Simulation summary

With r2SCAN, we obtain for BaMgAg in P4/nmm an elastic tensor component C33 of 20.44 GPa, an elastic tensor component C44 of 9.50 GPa, an isotropic Poisson ratio (VRH) of 0.393, a polycrystalline longitudinal elastic wave velocity vl of 2.449 km/s, a polycrystalline transverse sound velocity of 1.028 km/s and a Debye temperature from elastic constants of 109.3 K.